Computed values

Within DFT (PBEsol), rhombohedral Ag<sub>2</sub>Si (R-3m, rhombohedral) (on the lattice of Li2Si) is found to have an ab-plane electron-phonon resistivity at room temperature of 14.28 μΩ·cm, a phonon resistivity ρ<sub>ph</sub> parallel to c at room temperature of 26.51 μΩ·cm, an electron-phonon coupling parameter of 0.444 and an average distance an electron travels between collisions at room temperature of 8.886 nm.

Within DFT (PBEsol), Cs2ThBr2I4 (C2/m) (remark: without LO-TO splitting) is found to have a maximum zone-center phonon frequency (no LO-TO splitting) of 191 cm⁻¹.

BaCaCu2Ga2 (P-3m1) was studied in r2SCAN+D3(BJ)+SOC, where its formation energy per atom equals -0.28 eV atom⁻¹.

Within DD-RSH-CAM, rhombohedral ScInN<sub>2</sub> (R-3m, rhombohedral) (at 3 GPa) is found to have a calculated minimum vertical band gap of 3.683 eV.

Within r2SCAN meta-GGA, Zn8S5Te3 (P3m1) is found to have a hole conductivity effective mass (directional harmonic mean) of 0.325 m_0.

Within DFT (PBEsol), rhombohedral BaLiCu<sub>2</sub> (R3m, rhombohedral) is found to have a compression modulus of 34 GPa.

monoclinic BiNbO<sub>4</sub> (C2/c, monoclinic) was studied in r2SCAN meta-GGA, where its electron effective mass m* equals 1.17 m_0.

Within r2SCAN meta-GGA, Li2MoBr6 (R-3) (remark: doubtful: it includes the strain energy of another functional's geometry) is found to have a formation energy per atom of -1.27 eV atom⁻¹.